Computed values

| compound | case | method | remark | log10 of an upper bound on the high-pressure rate constant in s⁻¹ at 200 °C | log10 of an upper bound on the high-pressure rate constant in s⁻¹ at 300 °C | log10 of an upper bound on the high-pressure rate constant in s⁻¹ at 400 °C |
|---|---|---|---|---|---|---|
| the gas-phase reaction Te(SiMe3)2 → Te(SiMe3) + SiMe3 | - | a collision-limit estimate on r2SCAN-D4//PBE0-D3(BJ) | not checked against measurements; spin-orbit coupling is treated only roughly | -10.4 | -5.2 | -1.5 |
| gas-phase reaction BH2F → BH2 + F | - | a collision-limit estimate on ωB97M-V//PBE0-D3(BJ) | not checked against measurements | -61.5 | -47.8 | -38.1 |
| gas-phase reaction Ni(guan)2 → Ni(guan) + guan | guan: N,N'-diisopropyl-2-dimethylamidoguanidinato | a collision-limit estimate on PBE0-D3(BJ) | not checked against measurements; a ground state's spin is unsure | -15.9 | -9.2 | -4.5 |
| gas-phase reaction Ge(NiPr2)4 → Ge(NiPr2)3 + NiPr2 | - | a collision-limit estimate on PBE0-D3(BJ) | not checked against measurements | -0.9 | 3.0 | 5.7 |